Calculated properties

## InGaZnO4 [P2/m], interstitial O, Ga and Zn ordered in rows, charge -2, atom: Zn with 6 O at 2.01 to 2.38 Å, 2.1 Å from the defect
PBEsol ΔSCF on r2SCAN geometries results
remark: such values missed their lab check, which had only other elements
change in zinc 2p binding energy from its perfect-crystal value: -0.92 eV

## amorphous In-Zn oxide (In:Zn = 1:3), Zn atom (neighbours O at 2.04, 2.06, 2.06, 2.15 and 2.17 Å; nearest metal Zn at 2.66 Å), defect-free, quenched sample 3
r2SCAN ΔSCF results
remark: not checked against measurements; a learned potential made the glass
core-electron binding energy shift ΔCEBE of Zn 2p from the Zn mean in the defect-free film: 0.20 eV

## amorphous In-Ga-Zn-O (In:Ga:Zn = 4:2:3), Zn atom (neighbours O at 1.92, 1.94 and 1.96 Å; H at 1.70 Å; nearest metal Ga at 2.95 Å; 1.7 Å from the defect) at an O vacancy holding one H (charge -1; as H on metal; the missing O was bonded to 2 In and 1 Zn; nearest metals In at 1.7 Å, In at 2.1 Å, Zn at 2.1 Å, In at 3.4 Å and In at 3.5 Å)
LAK ΔSCF on r2SCAN geometries results
remark: not checked against measurements; a learned potential made the glass; metals trap two of the electrons, and in HSE06 such forms are almost never as stable as charge +1; without the cell's charged background, about 0.2 eV higher per unit of positive charge
core-electron binding energy shift ΔCEBE of Zn 2p from the Zn mean in the defect-free film: -0.33 eV

## amorphous In-Zn oxide (In:Zn = 1:1), Zn atom (neighbours O at 1.95, 1.99 and 2.05 Å; H at 1.64 Å; nearest metal In at 2.87 Å; 1.64 Å from the defect) at interstitial H (charge -1; as H on metal; nearest metals Zn at 1.6 Å, In at 2.1 Å, In at 2.3 Å, Zn at 2.6 Å and Zn at 3.1 Å)
HSE06 ΔSCF on r2SCAN geometries results
remark: not checked against measurements; a learned potential made the glass; usually not the lowest form at this charge; includes a lasting rearrangement of the glass; without the cell's charged background, about 0.2 eV higher per unit of positive charge
core-electron binding energy shift ΔCEBE of Zn 2p from the Zn mean in the defect-free film: 0.41 eV